DFT results

Crystal	Symmetry	System	Theory	Remark	Result	expt.
Mo2SeTe3	#156	+1.5% biaxial strain in (0001), no Poisson relaxation	HSE06	-	computed smallest direct gap 1.071 eV	-
As2YB3N6	#156	-	PBE+D3(BJ)	-	density of states within about 0.4 eV of the Fermi level 0.240 states/eV per atom	-
alpha-quartz germanium dioxide	#152	-	LDA	-	computed band gap 3.71 eV	band gap = 6.6 eV (hexagonal, quartz type)
Mn2CuAgIn8	P422	-	revTPSS	doubtful: it includes the strain energy of another functional's geometry	formation energy 0.03 eV per atom	-
Al7P2As5	#160	-	PET-MAD-S 1.6 (machine-learned potential)	-	volume 22.2 Å³ per atom	-
Ti3ZrO8	#65	-	GGA-PBE	-	formation energy -3.08 eV per atom	-
Ga4TeSe2S	#8	-1.2% equibiaxial strain in (001)	GGA-PBEsol	-	hole mass (harmonic mean over directions) 0.272 m_e	-
AlInNi2	#123	-	GGA-PBE	-	formation energy -0.30 eV per atom	-
Ti3WO8	#12	-1% equibiaxial strain in (001)	GGA-PBEsol	doubtful: the run may have ended in a false, metastable or unconverged electronic or spin state	spin polarisation near the Fermi level 9.96 %; largest spin moment on one atom 0.132 μB	-
Ga3In5P3Sb5	#6	+2.4% equibiaxial strain in (100)	r²SCAN	-	volume 29.9 Å³ per atom	-
Ga4Al4P7As	P3m1	+0.5% uniaxial strain along [0001]	GGA-PBEsol	-	lattice constant a 3.862 Å; lattice constant c 25.57 Å; density 3.411 g/cm³; mean distance to the nearest neighbour 2.369 Å; shortest distance from P to its first shell of neighbours 2.365 Å; longest distance from P to its first shell of neighbours 2.384 Å	-
CuLa4LiO8	#65	-	LDA	-	electron effective mass 2.88 electron masses	-